Computed values

- cubic BaMoO3, +0.5% uniaxial strain along [001]: LDA (VWN) calculated band gap 0.0 eV
- Pb2SnBr6 (space group R-3m, no. 166), at 1 GPa: RS-DDH calculated band gap 3.2 eV
- FeVO4 (space group F222), on the lattice of FeNbO4: GGA-PBEsol calculated band gap 0.0 eV; vs experiment: unstrained FeVO4 (phase I, P-1): band gap 2.1 eV
- ScBiSbInO6 (space group R3), at 2 GPa: DD-r2SCANH calculated band gap 4.8 eV
- gadolinium vanadate (space group P2/c, no. 13), on the lattice of GdTaO4: r2SCANh calculated band gap 3.2 eV
- LiZnH3 (space group R-3c, no. 167): HSE06 calculated band gap 3.4 eV
- CsKRb2Ag4Te4 (space group I4mm, no. 107): AM05 calculated band gap 0.8 eV
- CsInSe2 (space group I-4m2): DD-r2SCANH calculated band gap 2.5 eV; vs experiment: CsInSe2 (phase not stated): band gap 2.81 eV
- Al3GaTe4 (space group Pm-3m, no. 221): GGA-PBEsol calculated band gap 0.0 eV
- Ca3Se2Te (space group P-3m1): GGA-PBEsol calculated band gap 1.3 eV
- CuInSn (space group P63mc), on the lattice of AuInSn: HSE06 calculated band gap 0.0 eV
- β′-molybdenum trioxide, +4.5% shear strain between [010] and [001]: HSE06 calculated band gap 2.9 eV; vs experiment: unstrained MoO3 (Pnma): optical gap 3.1 eV (commercial sample, approximate, optical absorption edge)
- magnesium indium telluride (space group P-42m, no. 111): HSE06 calculated band gap 1.6 eV
- Bi6WO12 (space group R-3), +1.5% shear strain between [1-100] and [11-20]: r²SCAN calculated band gap 2.7 eV
- BaPbSSe (space group R3m, no. 160): r²SCAN calculated band gap 2.1 eV
- Ti5Co (space group P4/mmm, no. 123): PBEsol+SOC calculated band gap 0.0 eV
- Ti6PdPt (space group Pm-3, no. 200), +2.25% biaxial strain in the (110) plane: HISS calculated band gap 0.0 eV
- MoRu (space group Pmma, no. 51), on the lattice of MoPt: GGA-PBEsol calculated band gap 0.0 eV; vs experiment: unstrained Mo0.5Ru0.5 (alloy): band gap 0 eV (a metal, no gap)
- Ti5Te (space group Cmmm), at 12 GPa: GGA-PBEsol calculated band gap 0.0 eV
- CaAuAs (space group P63mc, no. 186): LDA calculated band gap 0.0 eV
- Nb2PdC (space group R-3m, no. 166): HSE06 calculated band gap 0.0 eV
- Sc2Cu3RhSi4 (space group C222, no. 21): HSE06 calculated band gap 0.0 eV
- Ti2GaC (space group R3m): HSE12s calculated band gap 0.0 eV
- Li2PbGeS4 (space group I-42m): HSE06 calculated band gap 3.1 eV; vs experiment: band gap 2.41 eV (tetragonal)